Simulation summary

At the r2SCAN+U level, NiSi(BO₃)₂ (space group #148) shows a G of 126 GPa and a Young's modulus of elasticity of 314 GPa.
According to r²SCAN, Ti₂Mn₂FeAl (space group #63) has a G of 65 GPa and a Young's modulus of elasticity of 160 GPa.